Calculated properties

trigonal Pt2VSSe5 [P3m1] by BEEF-vdW (remark: doubtful: it relaxed to a cell whose proportions differ from the given one's by over 8%) => ΔEf -0.4 eV atom⁻¹
rhombohedral RbBrF2 [R-3m] by DFT-r2SCAN => ΔEf -1.9 eV atom⁻¹
hexagonal Pt3C [P6_322] by rSCAN => ΔEf 0.4 eV atom⁻¹
monoclinic BiLaRb2S4 [P2/m] by DFT-PBEsol => ΔEf -1.4 eV atom⁻¹